According to vdW-DF2, F substituting for O in double perovskite UMgBa₂O₆ (1/18 substitution) has a net spin moment of the cell of 1 μB and a largest spin moment on one atom of 0.703 μB. At the r2SCAN+SOC level, Pt<sub>4</sub>Pd<sub>4</sub>Bi (110) [I4/mmm, No. 139] (slab thickness = 12.0 Å) shows a density of states within about 0.2 eV of the Fermi level of 1.020 states/eV per atom. According to GGA-PBEsol, substitutional Li on the Mg site in MgLaPd<sub>4</sub>In<sub>2</sub> [R-3m, No. 166] (1 of 4 replaced) has a substitution energy of 0.32 eV. At the r²SCAN level, Au<sub>5</sub>Ag<sub>4</sub>Ge (101) [P4/mmm, No. 123] (slab thickness = 8.6 Å) shows a work function of 4.54 eV. At the r²SCAN level, a neutral Ne interstitial defect in RaCoTeO<sub>6</sub> [P312, No. 149] (periodic cell with 27 atoms) shows a density of states within about 0.4 eV of the Fermi level of 0.308 states/eV per atom, a spin polarisation near the Fermi level of -97.82 %, a net spin moment of the cell of 2.999 μB and a largest spin moment on one atom of 0.716 μB. At the GGA-PBEsol level, the (11-20) surface of FrYO2 [P63/mmc] (3.5 Å film) shows an electron affinity of 1.41 eV. At the mBEEF level, Ta<sub>2</sub>Nb<sub>2</sub>C<sub>5</sub> [Cm, No. 8] (remark: doubtful: it includes the strain energy of another functional's geometry) shows an energy of mixing from Ta4C5 and Nb4C5 in the I4/m structure of -0.042 meV/atom. According to GGA-PBEsol, SrCaSb2O2Se3 [Cm] has a hole mass (harmonic mean over directions) of 0.255 m_e and a median energy of the optical transitions of 2.553 eV. According to GGA-PBEsol, substitutional Tl on the In site in chalcopyrite AISe [I-42d, No. 122] (1 of 8 replaced) has a substitution energy of 0.90 eV. At the r²SCAN level, substitutional N on the S site (6-fold site) in Nb<sub>3</sub>S<sub>4</sub> [P6<sub>3</sub>/m, No. 176] (1 of 16 replaced) shows a lattice constant a of 9.568 Å, a lattice constant c of 3.346 Å, a mean distance from the doped site to its 6 nearest neighbours of 2.373 Å and a change in volume per atom of -2.751 %. According to TPSS, Ta<sub>4</sub>Mo<sub>3</sub>Ir [Pmmm, No. 47] has a density of states within about 0.4 eV of the Fermi level of 0.553 states/eV per atom. According to MACE-MPA-0 (machine-learned potential), AuAg (0001) [P-3m1, No. 164] (slab thickness = 9.5 Å) has a surface energy of 0.52 J/m2. According to GGA-PBEsol, the (100) surface of CaZn3Al [I4mm] (4.2 Å film) has a density of states within about 0.2 eV of the Fermi level of 0.640 states/eV per atom. According to r²SCAN, substitutional P on the O site (site 3 of 3) in WAlO<sub>4</sub> [C2/m, No. 12] (1 of 24 replaced) has a substitution energy of 9.21 eV. According to HSE03, Zr<sub>4</sub>GeC<sub>2</sub>As [P-6m2, No. 187] has a density of states within about 0.2 eV of the Fermi level of 0.323 states/eV per atom. According to RPA@r2SCAN, Hf<sub>2</sub>B<sub>3</sub>C [Imm2, No. 44] has a formation energy of -0.64 eV/atom.